Simulation summary

[r²SCAN] AuIn5Sb6 (space group C222, no. 21), lattice parameters set to In5GaSb6 values: mean distance to the nearest neighbour = 2.770 Å, mean distance from the Au site to its 4 nearest neighbours = 2.679 Å
[r²SCAN] S2Ta, sheet, uniaxially strained in-plane by -2.4%, normal to a shortest lattice vector: mean distance to the nearest neighbour = 2.451 Å, height between the outermost atoms = 3.115 Å, shortest distance from Ta to its first shell of neighbours = 2.451 Å, longest distance from Ta to its first shell of neighbours = 2.476 Å, transverse strain in the plane = 0.906 %
[r2SCAN+rVV10] ordered SnS1.5Se0.25Te0.25 (space group P3m1, no. 156), lattice parameters set to Zr4S6SeTe values: mean distance to the nearest neighbour = 2.622 Å, mean distance from the Sn site to its first shell of neighbours = 2.603 Å
[GGA-PBEsol] CdS (space group P3121, no. 152) (remark: doubtful): mean distance to the nearest neighbour = 2.541 Å, lattice constant a = 4.017 Å
[r2SCAN+D3(BJ)] C8H6S2 (space group P21/c, no. 14), applied [001]–[010] shear of +1.2%: mean distance to the nearest neighbour = 1.197 Å, shortest distance from C to its first shell of neighbours = 1.078 Å, longest distance from C to its first shell of neighbours = 1.438 Å
[r²SCAN] BiGaO (space group R-3m, no. 166), lattice parameters set to FeBiO values: mean distance to the nearest neighbour = 2.401 Å, mean distance from the Ga site to its 4 nearest neighbours = 2.037 Å
[r²SCAN] Hf6RhPb2 (space group P-62m), +2% uniaxial strain along [0001], other dimensions held: mean distance to the nearest neighbour = 2.870 Å, shortest distance from Hf to its first shell of neighbours = 2.648 Å, longest distance from Hf to its first shell of neighbours = 3.560 Å
[r²SCAN] AlMo6Nb (space group P4/mmm, no. 123), (001) biaxial strain, ε∥ = +4.5%, ε⊥ = 0: mean distance to the nearest neighbour = 2.812 Å, shortest distance from Al to its first shell of neighbours = 2.841 Å, longest distance from Al to its first shell of neighbours = 2.841 Å
[r²SCAN] Sb4AlP5 (space group I-4m2), on the lattice of In4AlP5: mean distance to the nearest neighbour = 2.487 Å, mean distance from the Sb site to its 4 nearest neighbours = 2.583 Å
[r²SCAN] LaGa3 (space group I4/mmm), on the lattice of YGa3: mean distance to the nearest neighbour = 2.737 Å, mean distance from the La site to its 12 nearest neighbours = 3.159 Å
[r²SCAN] AgAu4Ba2Sb3 (space group P-4m2, no. 115), ε = +2.25% along [110], all other strain components zero: mean distance to the nearest neighbour = 2.950 Å, shortest distance from Ag to its first shell of neighbours = 2.806 Å, longest distance from Ag to its first shell of neighbours = 2.806 Å
[r²SCAN] C40 Si2V, ε = +2% along [0001], all other strain components zero: mean distance to the nearest neighbour = 2.509 Å, shortest distance from V to its first shell of neighbours = 2.525 Å, longest distance from V to its first shell of neighbours = 2.649 Å
[GGA-PBEsol] Co2Cu3Pd2 (space group Imm2, no. 44), ε = +2% along [100], all other strain components zero: mean distance to the nearest neighbour = 2.536 Å, shortest distance from Pd to its first shell of neighbours = 2.549 Å, longest distance from Pd to its first shell of neighbours = 2.667 Å
[r²SCAN] Hf2PdSi2 (space group C2/m), on the lattice of Hf2CoSi2: mean distance to the nearest neighbour = 2.447 Å, mean distance from the Pd site to its 4 nearest neighbours = 2.374 Å
[GGA-PBEsol] BiNbO6Pb2 (space group P-1, no. 2), lattice parameters set to Ba2BiNbO6 values: mean distance to the nearest neighbour = 2.149 Å, mean distance from the Pb site to its 5 nearest neighbours = 2.583 Å
[r²SCAN] CoMn2Ni (space group P-6m2, no. 187), lattice parameters set to CoNiPt2 values: mean distance to the nearest neighbour = 2.613 Å, mean distance from the Mn site to its 12 nearest neighbours = 2.664 Å